## ordered CuAlS1.5Se0.5 in C2, #5
DFT-PBEsol results
calculated band gap: 1.47 eV

## ordered ReS0.5SeTe0.5 in P3m1, #156
PBE+D3(BJ) results
density of states within about 0.2 eV of the Fermi level: 0.729 states/eV per atom
spin polarisation near the Fermi level: 21.61 %
largest spin moment on one atom: 0.388 μB

## NbW3O8 in Cmmm, #65, +1.5% axial strain in the [001] direction
vdW-DF-cx results
calculated band gap: 0.00 eV

## CdI2-type HfS2
DFT-HSE06 results
calculated band gap: 1.64 eV
lab value: band gap 1.96 eV

## ordered Ba0.5Ca0.5HfO3 in P4/mmm, #123, 9 GPa
DFT-r2SCAN results
volume: 13.4 Å³ per atom

## KSbSe2 in P2/c, #13, biaxially strained by -4.5% in the (100) plane, cell otherwise fixed
DFT-PBE results
mean distance to the nearest neighbour: 2.747 Å
shortest distance from Sb to its first shell of neighbours: 2.598 Å
longest distance from Sb to its first shell of neighbours: 2.890 Å

## fct FePt
PET-OMat-S (machine-learned potential) results
lowest optical phonon at the zone centre (negative if imaginary): 186.1 cm⁻¹

## ordered Cd0.5Hg0.5S in R3m, #160
MACE-MPA-0 (machine-learned potential) results
energy of formation: -0.39 eV per atom

## ε-FeSi in P213
DFT-PBE results
volume: 11.1 Å³ per atom

## half-Heusler HfNiSi, (001) plane strained biaxially by -0.75%
DFT-PBE results
remark: without LO-TO splitting
top optical phonon: 307 cm⁻¹

## ordered Ge0.5Si0.5O2 in I-4m2, #119, in the unit cell of SnSiO4
DFT (LDA) results
remark: doubtful
hole mass (harmonic mean over directions): 4.001 m_e

## Cd6SeSTe4 in P3, #143, -2.4% axial strain in the [1-100] direction
DFT-r2SCAN results
hole mass (harmonic mean over directions): 0.257 m_e
energy relative to the unstrained cell: 2.655 meV/atom
uniaxial stress, positive in tension: -1.020 GPa

## NbWS4, sheet, biaxial strain ε∥ = +1.2%
DFT-PBE results
work function: 5.96 eV

## PbZnSTe in P4/mmm, #123, 1 GPa
DFT-r2SCAN results
change in volume: -1.760 %

## Si2GeSn in Pmma
SCAN results
density of states within about 0.2 eV of the Fermi level: 0.093 states/eV per atom

## Li4Mn3AlO8 in C2, #5
PBE+U results
calculated gap between filled and empty bands at the mesh's k-points, which can be wider than the band gap (0 if under 0.1 eV): 0.41 eV

## Al6P5As in P-4m2, #115, 1 GPa
PBE+D3(BJ) results
volume: 20.6 Å³ per atom

## GaS in P-6m2, +1.5% biaxial strain in the (0001) plane
DFT (LDA) results
energy relative to the unstrained cell: 3.846 meV/atom
mean in-plane stress, positive in tension: 2.086 GPa

## HfRuN2 in P-3m1, #164
DFT-r2SCAN results
remark: doubtful
energy of formation: -0.47 eV per atom

## Na5PH2 in P4/mmm, #123
PBE+D3 results
remark: doubtful
hole mass (harmonic mean over directions): 0.525 m_e

## Al2GaPAs2 in Imm2, #44
DFT-PBEsol results
density: 3.835 g/cm³
mean distance to the nearest neighbour: 2.416 Å
lattice constant a: 3.961 Å
lattice constant b: 3.961 Å
lattice constant c: 16.81 Å
mean distance from the Al site to its 4 nearest neighbours: 2.431 Å

## SnSi6Ge7 in R3, #146, (0001) plane strained biaxially by +1.6%
SCAN results
calculated band gap: 0.52 eV

## PbSiGe2 in Pmm2, #25, strained +6.75% in shear between [100] and [001]
DFT (LDA) results
density of states within about 0.2 eV of the Fermi level: 0.072 states/eV per atom
energy relative to the unstrained cell: 17.28 meV/atom
shear stress: 3.240 GPa

## PbZnSe2 in R3m, #160
DFT-PBE results
volume: 31.5 Å³ per atom